Computed values

Ti2AlC(0001)/SrAl4O7(100)
functional: r2SCAN+rVV10
shortest film–substrate distance: 2.13 angstrom
interface dipole: 3.64 eV

P-3m1 La2O3(0001) on R-3m SnSb2Te4(0001)
functional: r2SCAN+rVV10 with HSE06 band edges
VBM of La2O3 relative to SnSb2Te4: -2.15 eV
CBM of La2O3 relative to SnSb2Te4: 2.91 eV

interface between Bi(0001) and SiC(110) (zinc blende structure)
functional: r2SCAN+rVV10
vertical distance across the interface: 1.73 angstrom

2L-VS2
functional: r2SCAN+rVV10
remark: this method failed a lab check: work of separation
ideal work of separation: 0.323 J m-2